LDA predicts that hexagonal germanium dioxide (0001) (9.5 Å slab) has a conduction band minimum below the vacuum level of 5.17 eV. HSE06@PBE predicts that the (11-20) surface plane of RbAsF6 (rubidium hexafluoroarsenate) (R-3, no. 148) (3.8 Å slab) has a VBM depth below vacuum of 11.02 eV. LDA predicts that Ti4FeCo5Ga2 (Amm2, no. 38) (remark: doubtful: it includes the strain energy of another functional's geometry) has a ΔHf of -0.43 eV/atom. rev-vdW-DF2 predicts that a 2D slab of SnBiSbTe4 (R3m, no. 160) (1L nanosheet) has a VBM depth below vacuum of 5.21 eV. Experimentally, HfSe2 (P-3m1) has a band gap of 1.13 eV (CdI2 type, indirect, optical absorption). HSE gives 1T-hafnium diselenide a calculated energy gap of 0.90 eV. HSE gives Sc2GaAlN4 (P4/mmm, no. 123) (remark: doubtful: the step to a band edge, which was taken from another method's bands, may not hold here) a calculated energy gap of 1.55 eV. LAK gives a phosphorus dopant on a silicon site in zinc-blende silicon carbide (1 of 16 replaced) (remark: doubtful: it includes the strain energy of another functional's geometry) an energy of substitution of 1.93 eV. rev-vdW-DF2 gives Ge8S4Te3Se (Cm) a directionally averaged hole effective mass (harmonic mean) of 0.725 m_0 and a Ge2SSe–Ge2STe mixing energy (Pmc21 endmembers as reference) of 4.791 meV per atom. revPBE gives a 2D slab of Ta3SeS5 (remark: doubtful) an electron work function of 4.83 eV. PBE+D3(BJ) gives a neutral sulfur monovacancy (next to 3 Hf) in HfNbS4 (P-3m1, no. 164) (24-atom supercell) an average DOS within approximately ±0.4 eV of the Fermi level of 0.523 states/eV per atom. GGA-PBE gives Nb3CN2 (010) (Immm, no. 71) (6.6 Å slab) a mean distance to the closest neighbouring atom of 2.138 Å, a film thickness (nucleus to nucleus) of 4.703 Å and a minimum atomic pair distance r_min of 2.061 Å. PBE+D3 predicts that a 2D slab of Bi3SbTe6 (Pm, no. 6) (1L nanosheet) has a VBM depth below vacuum of 5.22 eV.